First-principles data

monoclinic PbGe₃Si₂N₈ (Pm), -2.4% uniaxial strain along [010] / GGA-PBE / mean electron mass 0.34 electron masses
trigonal WMoS₃Se (P3m1) / r²SCAN / calculated smallest direct gap 1.745 eV
orthorhombic Al₅As₃Sb₂ (Imm2) / GGA-PBE / calculated smallest direct gap 0.836 eV
rhombohedral CdHgS₂ (R3m), +1% uniaxial strain along [11-20] / WC / energy relative to the unstrained cell 0.363 meV/atom / uniaxial stress, positive in tension 0.498 GPa
monoclinic yttrium niobate (YNbO₄) (P2₁) / r²SCAN / hole mass (harmonic mean over directions) 1.774 m_e
beta-sodium disulfide, +3% biaxial strain in the (11-20) plane, other dimensions held / GGA-PBEsol / energy relative to the unstrained cell 5.428 meV/atom / mean in-plane stress, positive in tension 1.615 GPa
orthorhombic SnGeO₄ (Cmmm) / GW (G₀W₀@LDA) / calculated band gap 2.30 eV
trigonal Ga₂AlP₃ (P3m1), +1% biaxial strain in the (0001) plane / GGA-PBEsol / lowest optical phonon at the zone centre (negative if imaginary) 74.58 cm⁻¹
rhombohedral Nb₃MoO₆ (R3) / r²SCAN / density of states within about 0.2 eV of the Fermi level 0.650 states/eV per atom
AuAgZn2 (P4/mmm) / MACE-MPA-0 (machine-learned potential) (remark: without LO-TO splitting) / top optical phonon 154 cm⁻¹
orthorhombic Al₂AsSb (Pmm2) / GGA-PBEsol / hole mass (harmonic mean over directions) 0.198 m_e / shear modulus (Hill average) 33.21 GPa / Young's modulus (Hill average) 84.48 GPa / Poisson's ratio (Hill average) 0.272 / Vickers hardness (empirical estimate) 5.014 GPa
tetragonal TiRuIrAl (P4mm), -1.5% uniaxial strain along [001] / PET-MAD-S 1.6 (machine-learned potential) / volume 13.9 Å³ per atom